{"formula": "In4Sb3As", "sg": "P-43m, no. 215", "xc": "r²SCAN", "energy of mixing ΔE_mix (reference states: InAs and InSb, both in space group F-43m) [meV/atom]": 17.28}